{"formula": "tetragonal Pb2NCl", "sg": "P-4m2", "xc": "GGA-PBEsol", "minimum optical phonon frequency ω_min at the Γ point (imaginary modes negative) [cm-1]": -67.31}
{"formula": "L10 AlMn", "xc": "GGA-PBEsol", "average DOS within approximately ±0.2 eV of the Fermi level [states/eV per atom]": 0.537, "⟨vF⟩ [10⁵ m/s]": 4.839, "spin polarization near EF [%]": -40.58, "max. atomic spin moment ms [μB]": 2.589, "experiment": "AlMn (τ, P4/mmm): ordered moment = 1.94 μB (for Mn)"}